First-principles data

[Si(C2O4)2(OH)(H2O)]⁻ in aqueous solution, octahedral, singlet, ligand bound by 4 carboxyl O; ligand, in any protonation state: oxalate
functional: B3LYP-D4/C-PCM with 12 explicit outer waters
average Si–O(carboxyl) bond length: 1.808 Å
mean Si–O(hydroxido) bond length: 1.688 Å
d_avg(Si–OH₂): 1.816 Å
number of H-bonds donated to outer-shell waters: 3
H-bond count with outer waters (solute as acceptor): 5

2H-WSe2, C at the W position
functional: HSE06 hybrid DFT
remark: a charge may not be stable
charge-state transition level (0/+) referenced to the VBM: 0.03 eV
charge-state transition level (0/+) under the CBM: 1.48 eV
charge-state transition level (2-/-) referenced to the VBM: 1.22 eV
charge-state transition level (2-/-) under the CBM: 0.29 eV

gaseous Zn(allyl)2, name: bis(allyl)zinc
functional: ωB97X-D3(BJ)
shortest Zn–C bond length (central atom to ligand): 1.958 Å
largest Zn–C separation between centre and ligand: 3.686 Å
allyl-Zn-allyl angle: 134 degrees

isolated neutral Cd–Hg atom pair, lowest state identified, atoms colliding head-on, vs. initial relative kinetic energy
functional: scalar-relativistic ωB97M-V
remark: not checked against measurements
classical turning point at 1000 eV: 0.760 Å
classical turning point at 3000 eV: 0.558 Å

the second intermediate in the aqueous cleavage of the Si-N bond of Si(OH)3-NHSi(CH3)3 (a cluster model of SiCN) by OH⁻, 3 further explicit waters, etchant at 1 mol/L, associative path; at this point: adduct
functional: ωB97M-V/SMD//B3LYP-D4
Wiberg bond index of the Si–N bond to the leaving group: 0.39
IAO net charge q(Si) of the central atom: 1.84 e
charge of the departing N atom in the intrinsic atomic orbital basis: -0.92 e

one Sb adatom on free-standing monolayer 1H-MoS2 with a pore made by emptying the three S columns around one ring, adatom binding site, substrate supercell of 75 atoms
functional: HSE06+rVV10 on r2SCAN+rVV10 geometries
highest occupied eigenvalue aligned to the electrostatic vacuum potential on the atom's side: -6.05 eV
lowest unoccupied level relative to vacuum on the atom side: -5.30 eV

O-site N dopant in a-Ga2O3
functional: HISS
remark: a learned potential made the glass; not checked against measurements, and a related check on crystals missed; a single hole may be bound too weakly
standard deviation of the (+1/0) charge transition level over sites: 0.54 eV
standard deviation of the (0/-1) charge transition level over sites: 0.20 eV
SD over sites of the (+1/0) CTL above the VBM: 0.56 eV
SD over sites of the (0/-1) CTL above the VBM: 0.22 eV

rutile-phase TiO2, commensurately strained (001) film on IrO2, P42/mnm structure, indexed on the ideal rutile cell with a ≤ b
functional: DFT-LDA
remark: the same calculation in PBEsol on the r2SCAN+rVV10 structure missed its lab check
optical relative permittivity parallel to a: 7.68
clamped-ion permittivity along the b axis: 7.68
ε∞ along c: 8.70

gas-phase ion-pair formation e⁻ + MoF5(NHtBu) → MoF4(NHtBu)⁺ + F⁻ + e⁻
functional: r2SCAN-D4//ωB97X-D3(BJ)
remark: not checked against measurements
thermodynamic threshold energy at 0 K: 8.67 eV

polar Pca2₁ phase of HfO2 with 3.12 cat.% Te, zero stress, one Hf31TeO64 SQS supercell, coherent switching, oxygen moving across the cation planes, Pbcm pathway
functional: r2SCAN meta-GGA
remark: not checked against measurements
switching barrier Eb: 184.7 meV per formula unit
energy of the switched state relative to the initial state, with the dopant sites unchanged: 0.0 meV per formula unit
ferroelectric polarization Ps along c, half of the total reversal 2P_s: 71.0 μC cm⁻²

otherwise hydrogen-terminated Si(110) surface, reaction Ge2H6(g) → GeH3* + GeH3* (dissociative adsorption) at two bonded surface atoms (bare Ge and bare Ge), lateral cell area of 1.25 nm²
functional: rev-vdW-DF2//r2SCAN+rVV10
remark: r2SCAN+rVV10 missed its lab check on barriers; other bonds change too; the product isn't quite the equation's
reverse barrier: 0.73 eV

the gas-phase dissociative ionization e⁻ + NHF2 → NF2⁺ + H + 2 e⁻
functional: r2SCAN-D4//ωB97X-D3(BJ)
remark: not checked against measurements
thermodynamic threshold energy at 0 K: 14.55 eV

cubic TaC (Fm-3m), Ag at the C position
functional: RPBE on r2SCAN geometries
remark: not checked against measurements
heat of solution of silver (references: bulk Ag, diamond-phase carbon): 5.92 eV

cyclo[CCCCHCH]* → CCHCHCC* on Al-terminated RuAl(100)
functional: harmonic transition-state theory on rev-vdW-DF2
remark: this method missed its lab check on barriers
lg(k_fwd/s⁻¹) at 200 °C: -2.3
lg(k_fwd/s⁻¹) at 300 °C: 0.4
lg(k_fwd/s⁻¹) at 400 °C: 2.4
log₁₀ of the backward rate constant kb (s⁻¹) at 300 °C: 4.7

LaF3 (0001), reaction La(hfac)2* + F* → La vacancy + LaF(hfac)2(g) at a top La atom (originally bonded to 9 F), A = 1.33 nm² per surface cell
functional: rev-vdW-DF2//r2SCAN+rVV10
remark: not checked against measurements; a state may be metastable
energy to desorb the etch product: 4.71 eV

gas-phase reaction MoCp(allyl)(CO)2 + NH3 → Mo(allyl)(NH2)(CO)2 + CpH
functional: ωB97M-V//PBE0-D3(BJ)
remark: not checked against measurements; the barrier from the reactants' complex may be much higher
enthalpy of activation at 298 K (one step, relative to separated reactants): 219.7 kJ mol⁻¹
ΔG‡ (298 K, 1 bar), one step, relative to separated reactants: 264 kJ mol⁻¹
ΔG‡ (500 K, 1 bar), one step, relative to separated reactants: 295 kJ mol⁻¹
ΔG‡ (700 K, 1 bar), one step, relative to separated reactants: 326 kJ mol⁻¹

short-circuited Mo(110)/Hf0.5Zr0.5O2(001)/Mo(110) capacitor with a polar Pca2_1 film, 8 cation planes thick, ordered alloy, bcc Mo strained to fit the film, abrupt single-domain model, polarization counted from cubic fluorite, with 1/2 O removed and 1/2 F added for each outermost cation at its top interface, at the bottom electrode
functional: LDA on r2SCAN+rVV10 geometries
remark: the same calculation in r2SCAN+rVV10 missed its lab check; includes any change in the interface's bonding
electron barrier change ΔΦn upon polarization switching (away from the electrode minus toward it): 0.21 eV

isolated neutral Mn–Ir atom pair, pair energy minus the sum of the isolated-atom energies, lowest state found
functional: scalar-relativistic LDA
remark: not checked against measurements; lacks spin-orbit coupling, which matters here
energy relative to the separated atoms at R = 1.6 Å: 0.396 eV
energy relative to the separated atoms at R = 1.8 Å: -3.549 eV
energy relative to the separated atoms at R = 2 Å: -4.455 eV

a-SiO2 slab with 4.1 surface OH per nm², MoO2Cl2 adsorbed on a full inhibitor layer of acetic acid (bound by AcOH + OH* → C2H3O2* + H2O; 3.4 per nm²), less one molecule per cell,, surface cell area 1.45 nm², p = 10 Pa
functional: transition-state theory on rev-vdW-DF2//r2SCAN+rVV10
remark: not checked against measurements; one patch of a glass that a learned potential made; the slab has a lower form; with estimated vibrations
log10 θeq of the intact molecule at 400 °C, neglecting reactions: -8.8

inward migration of atomic hydrogen at the (100) surface of palladium, θ_H = 1.6 atoms/nm², lowest subsurface minimum ≤ 2.15 Å deep → lowest minimum 2.15–4.3 Å deep, tunneling excluded
functional: RPBE + harmonic transition-state theory on rescaled rev-vdW-DF2 geometries and vibrations
log10 k (k in s⁻¹) at 200 °C: 10.9
log10 k (k in s⁻¹) at 300 °C: 11.3
log10 k (k in s⁻¹) at 400 °C: 11.6

isolated neutral Tc–Ag atom pair, pair energy minus the sum of the isolated-atom energies, lowest state found
functional: scalar-relativistic ωB97M-V
remark: not checked against measurements
energy relative to the separated atoms at R = 0.35 Å: 8096.0 eV
energy relative to the separated atoms at R = 0.4 Å: 5553.8 eV
energy relative to the separated atoms at R = 0.45 Å: 3948.1 eV
energy relative to the separated atoms at R = 0.5 Å: 2906.1 eV
energy relative to the separated atoms at R = 0.6 Å: 1663.8 eV
energy relative to the separated atoms at R = 0.7 Å: 971.7 eV

polar Pca2₁ phase of HfO2 with 3.12 cat.% Sn, zero stress, one Hf31SnO64 SQS supercell, coherent switching, oxygen moving across the cation planes, Pbcm pathway
functional: r2SCAN+rVV10
remark: not checked against measurements
switching barrier Eb: 167.1 meV per formula unit
energy of the switched state relative to the initial state, with the dopant sites unchanged: 0.1 meV per formula unit
ferroelectric polarization Ps along c, half of the total reversal 2P_s: 68.7 μC cm⁻²

NiAl (Pm-3m), free-standing 0.61 nm thick (110) film, 3 atomic layers, with 8.6 F atoms/nm² adsorbed in an ordered layer on the top face, 300 K, current along [1-10]
functional: RPBE on rescaled r2SCAN geometries
remark: not checked against measurements
width-normalized ballistic conductance at ΔEF = -0.2 eV: 7.19 G₀/nm
width-normalized ballistic conductance at ΔEF = -0.1 eV: 7.17 G₀/nm
width-normalized ballistic conductance at ΔEF = +0.1 eV: 6.81 G₀/nm
width-normalized ballistic conductance at ΔEF = +0.2 eV: 6.46 G₀/nm

intermediate species in the vapor-phase ligand exchange of CoCl2 with BH3 producing CoHCl and BH2Cl, quartet, with both the old and the new bonds
functional: ωB97X-D3(BJ)
r(B–Cl) for the bond made in the reaction: 1.94 Å
boron-chlorine bond order from Mayer analysis for the bond that the reaction forms: 0.80

V on W's site in amorphous W2N, mean over sites
functional: PBEsol on r2SCAN geometries
remark: not checked against measurements; a learned potential made the glass; sites were chosen for an easy hop of the host's atom
impurity–vacancy binding energy with a neighboring V_W (positive values mean attraction): -0.11 eV
hopping barrier to a neighbouring vacant W site: 1.13 eV
activation energy of the vacancy hop relative to that of W itself (difference in barriers minus vacancy binding): -0.35 eV

bare Cu(111), ordered monolayer of the thiol C10H5F17S (R-SH → RS* + ½ H2, R = 1H,1H,2H,2H-perfluorodecyl), 3.64 molecules per nm², 2 per cell
functional: r2SCAN+rVV10 on rev-vdW-DF2 geometries
remark: not checked against measurements
WF of the uncoated surface: 4.93 eV

isolated GaN(11-20) slab of 10 cation planes built from the P6_3mc wurtzite phase, before adsorption
functional: one-shot HSE06 on r2SCAN+rVV10 orbitals and geometries
remark: not checked against measurements; the k-mesh can miss a band edge
Eea relative to the bulk conduction-band edge (mean of both sides): 3.47 eV

gaseous MoOBr3⁻, triplet, anion of: tribromooxomolybdenum
functional: r2SCAN-D4//ωB97X-D3(BJ)
remark: the singlet is spin-contaminated, so the true gap is probably about twice this
electronic energy difference (singlet minus triplet): 0.22 eV

amorphous InGaZnO4 with 6.9 OH per nm², Cl atom (in ClF; bonded to F, and to O of the surface; accepting an H bond from O) of reacted ClF3 (split into ClF2O (with O from the slab, on In) and F (on In)), coverage 0.86 per nm²
functional: r2SCAN+rVV10
remark: one small patch, and a learned potential made the glass; the surface is metastable, as it has a lower form; other products may be lower
Cl-F bond distance: 1.79 Å
distance from adsorbate Cl to the bonded surface O atom: 1.52 Å
hydrogen-bond distance to the H of the donor O–H group: 2.46 Å
z − z(top heavy atom of the adsorbate-free surface): 0.8 Å

bare (0001) face of cobalt, reaction [C2H3O2]* + Ru(EtCp)2 → EtCp* + [C2H3O2]Ru(EtCp)* (Ru(EtCp)2 = bis(ethylcyclopentadienyl)ruthenium) at a full inhibitor layer of acetic acid (bound by AcOH → C2H3O2* + ½ H2; 6.8 per nm²), surface cell area 1.47 nm², p = 10 Pa
functional: transition-state theory on optB88-vdW//r2SCAN+rVV10
remark: not checked against measurements; a surface atom is drawn up, over an unknown barrier; from a constrained structure, not a true saddle; with estimated vibrations
log10 k_fwd (k_fwd in s⁻¹, adsorbed reactant) at 250 °C: -44.6

the gas-phase ion-pair formation e⁻ + AlMe2(OtBu) → AlMe2⁺ + OtBu⁻ + e⁻
functional: PBE0-D3(BJ)//ωB97X-D3(BJ)
remark: not checked against measurements
thermodynamic threshold energy at 0 K: 9.35 eV

bare m-ZrO2(-111) surface, C atom (bonded to H and 2 C) of intact adsorbed acetylacetone (enol), surface coverage 0.75 nm⁻²
functional: r2SCAN on r2SCAN+rVV10 geometries
remark: at best metastable, as a reacted form is lower
ground-state Bader charge of C: 0.06 e
q_Bader(C) with the core hole (hole charge included): -1.20 e
ΔN_Bader of the adsorbate (core-hole state minus ground state, overestimates charge transfer): 0.23